Computed values

* a-InGaZnO4, O atom (neighbours Ga at 1.87 Å (which has 4 O), Zn at 1.92 Å (3 O), Zn at 2.08 Å (4 O), Zn at 2.19 Å (5 O)), defect-free, melt-quenched sample 8, broadened by 1 eV, energy scale aligned to the experimental peak of ZnO: r2SCAN with half a core hole (remark: such values missed their lab check; a learned potential made the glass) onset of the O K-edge absorption (where the cross-section reaches 0.25 Mb) 532.09 eV, centroid of the O K-edge absorption (over 528 to 548 eV) 538.94 eV, peak energy of the O K-edge absorption (1st of 4 peaks) 534.1 eV, peak energy of the O K-edge absorption (2nd of 4 peaks) 535.9 eV, peak energy of the O K-edge absorption (3rd of 4 peaks) 541.8 eV, peak energy of the O K-edge absorption (4th of 4 peaks) 545.8 eV